Computed values

With derived from r2SCAN and from diffusion Monte Carlo on cohesion (with LDA's fixed nodes), we obtain for barium pyroborate in P21/c, No. 14 a DMC cohesive energy density of 0.397 eV/Å³.
With derived from r2SCAN and from diffusion Monte Carlo on cohesion (with LDA's fixed nodes), we obtain for barium orthoborate in R-3c, No. 167 a DMC cohesive energy density of 0.382 eV/Å³.